yttrium magnesium palladium arsenide YMgPd<sub>5</sub>As<sub>2</sub> (space group P4/mmm) / DFT (r2SCAN) / field gradient Vzz (As): 14.9 ×10²¹ V/m² / field gradient's asymmetry (As): 0.00 / quadrupole coupling size (As): 112 MHz / highest NQR line (As): 55.9 MHz